PBEsol gives InAlS3 (P63/mmc) (-1% biaxial strain in the (10-10) plane) an effective mass of electrons of 0.15 m0.
r2SCAN predicts that Mg2Ta2O7 (C2/m) (-1.5% uniaxial strain along [100]) has an effective mass of electrons of 1.82 m0.
PBEsol predicts that In2Sc3Y3N8 (P2/m) has an effective mass of electrons of 0.27 m0.
HLE16 predicts that C16H11N3 (P-1) (under 2 GPa) (remark: doubtful) has an effective mass of electrons of 9.32 m0.